Simulation summary

Al₆N₂P₃As (space group #8), neutral phosphorus-on-nitrogen antisite (site 2 of 2), 36-atom simulation cell by DD-r2SCANH => calculated widest DOS gap near the Fermi level EF 1.768 eV, calculated highest occupied to lowest unoccupied eigenvalue gap 1.768 eV
Ti₅Ru₂C₃ (space group #166), neutral ruthenium-on-titanium antisite (site 3 of 3), 40-atom simulation cell by r²SCAN => average outward breathing displacement of the defect's nearest neighbours 0.039 Å, max. displacement of host atoms 0.119 Å
ordered Ba₀.₅Sr₀.₅O (space group #65) by PBEsol => E_form -2.6 eV/atom
Ga4TeS3 (space group P3m1), neutral Te-on-Ga antisite (site 4 of 4), 32-atom cell, from the pure elements by rVV10 => formation enthalpy 3.2 eV
TlSe-type In₀.₅Ga₀.₅Se, (100) surface plane, 4.0 Å slab by v2-sregTM => IP 5.5 eV
Ta₂Ru₃Al (space group #123), (110) surface plane, 8.8 Å slab by BEEF-vdW (remark: doubtful: it includes the strain energy of another functional's geometry) => γ_surf 2.2 J/m^2
Fe₂Ni₇ (space group #189), neutral vacant iron site, 27-atom simulation cell by PBEsol => mean density of states in a window of roughly ±0.4 eV centred on EF 1.143 states/eV per atom, spin polarization near the Fermi level -53.58 %, net magnetic moment of the simulation cell (spin only) 26.65 μ_B, maximum spin magnetic moment on a single atom 2.922 μ_B
Sr2AsCl (space group R-3m), (11-20) surface, 4.5 Å film by r2SCAN+SOC (remark: doubtful: it includes the strain energy of another functional's geometry) => γ_surf 0.6 J/m^2
Pt13Ag3 (space group Amm2), neutral Pt vacancy (site 6 of 7), 32-atom cell, Pt-rich by GAM (remark: doubtful: it includes the strain energy of another functional's geometry) => formation enthalpy 1.1 eV
Li3NbO4 (space group Pmn21) by r2SCAN+D3(BJ)-ATM => effective mass of electrons 3.44 mₑ
TaSi₃C₄ (space group #38), neutral interstitial lithium, 32 atoms per supercell, pure elements as reference by PBEsol => formation enthalpy 1.0 eV
Ga₃Al₂SbN₃As₃ (space group #157), (101̄0) surface plane, 15.4 Å slab by r²SCAN => electron affinity (EA) 4.2 eV
CrNbCN (space group #160), tin at the niobium position, 1 of 7 replaced by r2SCAN+rVV10 => energy of substitution 4.9 eV
BaScAuS₃ (space group #11), neutral vacant sulfur site (next to 1 Au and 2 Sc), 48 atoms per supercell, pure elements as reference by HSE06 (remark: doubtful: it includes the strain energy of another functional's geometry) => formation enthalpy 1.7 eV
SeS₂ (space group #1), indium at the selenium position (site 1 of 2), 1 of 12 replaced by HSE03 (remark: doubtful) => net magnetic moment of the simulation cell (spin only) 1 μ_B
AlP3, (10-11) film, about 10 Å thick, with Ga for the outermost Al by LDA (remark: doubtful) => work function φ 4.8 eV
PdPtNi₂GeTi (space group #99) by LDA (remark: doubtful: it includes the strain energy of another functional's geometry) => excess enthalpy over a mechanical mixture of P4mm Pd₂Ni₂GeTi and P4mm Pt₂Ni₂GeTi 24.79 meV/atom
MgInSnBi (space group #99) by MGGAC (remark: doubtful) => Fermi velocity averaged over the Fermi surface 9.054 10⁵ m/s
KCdN₃O₆ (space group #146), neutral oxygen self-interstitial, 33 atoms per supercell, pure elements as reference by optB88-vdW (remark: doubtful: it includes the strain energy of another functional's geometry) => formation enthalpy -0.3 eV
tetradymite-type Sb2SeTe2 (space group R-3m), Au substituting for Sb, 1 in 14 by mBEEF (remark: doubtful: it includes the strain energy of another functional's geometry) => energy of substitution 0.7 eV
ordered In₀.₂Ga₀.₂Al₀.₆P (space group #44), (100) surface plane, 7.8 Å slab by r2SCAN+D4 => IP 5.7 eV
Zr₄NiGe (space group #97), (100) surface plane, 6.5 Å slab by HSEsol => work function φ 2.9 eV
ordered CaIrGa₀.₅Al₀.₅ (space group #15), (001) surface plane, 8.3 Å slab by r2SCAN+D3(BJ)+SOC (remark: doubtful: it includes the strain energy of another functional's geometry) => γ_surf 1.5 J/m^2
NbSnPt₂S₈ (space group #12), neutral tin self-interstitial, 24 atoms per supercell, pure elements as reference by TM (remark: doubtful: it includes the strain energy of another functional's geometry) => formation enthalpy 0.9 eV
Zr₂In (space group #12) by PBEsol => lowest zone-center optical phonon frequency (negative if imaginary) 67.04 cm^-1
Nb₂MoN₃ (space group #187) by r2SCAN+SOC => mean density of states in a window of roughly ±0.4 eV centred on EF 0.395 states/eV per atom
Ti₈AlSb₂ (space group #12) by PBEsol => E_form -0.3 eV/atom
Hf3ZnGa3 (space group C2/m) by HISS => calculated VBM–CBM gap 0.0 eV
TiMnFe₄ (space group #216), neutral vacant titanium site, 24-atom simulation cell by PBEsol+DMFT => largest local d moment surviving at long times in the paramagnet 3.385 μ_B, maximum equal-time d-shell moment 3.589 μ_B
Mg₆In₂N (space group #225), (111) surface plane, 20.4 Å slab by vdW-DF3-opt1 => work function φ 4.0 eV
CaLa₂ZrO₆ (space group #148) by PBEsol => C13 40.19 GPa, C33 139.4 GPa, C44 47.78 GPa, Hill-averaged Poisson ratio 0.263, aggregate compressional wave velocity VP 5.522 km/s, aggregate shear-wave velocity VS 3.130 km/s
Ca2RhN2 (space group I4/mmm), (001) surface, 18.4 Å film by HSEsol => calculated VBM–CBM gap 0.0 eV